Simulation summary

Co6AlGe (P4/mmm)
functional: r²SCAN
site magnetic moment (max.): 1.98 μB
magnetisation μ0M: 1.18 T
magnitude of the spin polarization at the Fermi level: 15 %
FM stabilisation energy against the most favourable competing order: 150 meV per magnetic atom

Ti21Sc6C26 (Fm-3m, no. 225)
functional: GGA-PBEsol
mass per unit volume: 4.72 g/cm3
decomposition energy ΔEd (compound minus competing phases): 55 meV atom⁻¹
total density of states (TDOS) at EF: 0.22 per eV per atom